Calculated properties

SevenNet-l3i5+D3(BJ) (machine-learned potential) gives tetragonal RbN3 [P4/mmm] a shear modulus (VRH average) of 6.85 GPa, a Hill Young's modulus E_H of 18.58 GPa, an elastic stiffness c11 of 32.90 GPa, an elastic stiffness c12 of 11.40 GPa, an elastic stiffness c13 of 11.66 GPa and an elastic stiffness c33 of 69.50 GPa.